crystal, space group, case, functional, remark, "frequency factor D_0 for net transport of silicon along c, as distinct from tracer diffusion [cm²/s]"
Pd2 Si1, P-62m, stoichiometric crystal, r2SCAN + transition-state theory with r2SCAN vibrations, "this method missed its lab check on diffusion in compounds; the vibrations may not be converged with the k-points; the crystal distorts easily, so it may depend on the cell; may be far off, as the crystal is nearly unstable; a lower path may exist", 4e-09